* oxygen interstitial (O_i) in a-In-Ga-Zn-O with In:Ga:Zn = 4:1:1, charge -2, as an oxide ion, with O bonded to Ga at 1.91 Å, In at 2.10 Å, In at 2.20 Å: DFT (r2SCAN) (remark: a learned potential made the glass) harmonic frequency of the defect's highest localized mode with the host clamped 567 cm^-1, net charge on that O (Bader partitioning) -1.32 e
* interstitial O in amorphous In-Zn oxide (In:Zn = 2:1), charge -2, as an oxide ion, with O bonded to Zn at 1.97 Å, In at 2.14 Å, In at 2.25 Å, In at 2.26 Å: DFT (r2SCAN) (remark: a learned potential made the glass) harmonic frequency of the defect's highest localized mode with the host clamped 568 cm^-1, net charge on that O (Bader partitioning) -1.31 e
* interstitial F in amorphous In-Ga-Zn oxide (In:Ga:Zn = 2:1:2), charge -1, as a fluoride ion, with F bonded to Zn at 1.94 Å, Zn at 2.15 Å, In at 2.36 Å: DFT (r2SCAN) (remark: a learned potential made the glass) harmonic frequency of the defect's highest localized mode with the host clamped 370 cm^-1, net charge on that F (Bader partitioning) -0.78 e